First-principles data

We ran WC on CsK3V4N8 [P-4m2] (remark: doubtful: the cell and its end members may not have kept one structure) and found that its alloy formation enthalpy from the Fd-3m parent compounds CsVN2 and KVN2 is -0.971 meV/atom.

When Mg3Cd5Si4 [P-43m] is calculated with PET-OMAD-S (machine-learned potential), the formation energy per atom is 0.04 eV atom⁻¹.

We ran vdW-DF-cx on Pt_Ag in silver tricyanomethanide [Ima2] (1 in every 6 substituted) (remark: doubtful: it includes the strain energy of another functional's geometry) and found that its energy of substitution is 1.14 eV.

When Ni5SbGe2S8 [I-4m2] (large pair separation) is calculated with GGA-PBEsol, the DOS near EF (about ±0.4 eV) is 0.652 states/eV per atom.

We ran SOGGA on neutral H_i in BaCa4Zn [P4/mmm] (24-atom simulation cell, with respect to the elemental phases) (remark: doubtful: it includes the strain energy of another functional's geometry) and found that its E_f is -0.75 eV.

When a (010) slab of Sc6BiSe3 [P21/m] (d_slab = 3.8 Å) is calculated with r²SCAN, the surface energy is 0.93 J/m2.

We ran mBEEF on Pd_Al in Ti3AlC [R-3m] (1 in every 7 substituted) and found that its DOS near EF (about ±0.4 eV) is 0.632 states/eV per atom.

When hexagonal gadolinium trihydride [P-3c1] is calculated with WC, the DOS near EF (about ±0.4 eV) is 0.026 states/eV per atom and the maximum local spin moment is 6.961 μ_B.

We ran DFT-LDA on a (111) slab of Mn3Ir [Pm-3m] (d_slab = 8.2 Å) and found that its DOS near EF (about ±0.2 eV) is 1.345 states/eV per atom.

When a (110) slab of HfZrAg [I4mm] (d_slab = 4.5 Å) is calculated with r²SCAN+SOC (remark: doubtful: it includes the strain energy of another functional's geometry), the surface energy is 1.83 J/m2.

We ran GGA-PBEsol on RbBa2TaO5 [Immm] and found that its arithmetic mean of the Voigt and Reuss shear moduli is 35.95 GPa, its VRH-averaged elastic modulus E is 95.25 GPa, its Poisson's ratio (Voigt–Reuss–Hill average) is 0.325, its isotropic aggregate VP is 4.593 km s⁻¹ and its shear sound speed (polycrystalline) is 2.341 km s⁻¹.

We ran DFT-LDA on Zr_Ta (next to 8 Co and 4 Ru) in Ta2Ru3Co3 [P-4m2] (1 in every 8 substituted) (remark: doubtful: it includes the strain energy of another functional's geometry) and found that its energy of substitution is 0.27 eV.

We ran HSE on a (100) slab of Nb6NiCu [I4/mmm] (d_slab = 9.3 Å) (remark: doubtful: it includes the strain energy of another functional's geometry) and found that its surface energy is 2.25 J/m2.

When Al3GaSb4O16 [C2] is calculated with HSE, the computed electronic band gap is 3.73 eV.

We ran HSE on Na_Pb in lead dioxide [Pnma] (1 in every 8 substituted) (remark: doubtful: the cell isn't fully relaxed) and found that its energy of substitution is 5.89 eV.

When the (311) surface of PtAg3 [Pm-3m] (3.6 Å film) is calculated with optB88-vdW, the work function is 4.59 eV.